First-principles data

Crystal & Symmetry & System & Method & Na surface-atom displacement along the outward normal, referenced to the slab center [angstrom] \\
\hline
NaYGeO4 & Pnma & (010) surface, ending in half a plane of Na over O & r2SCAN & 0.10 \\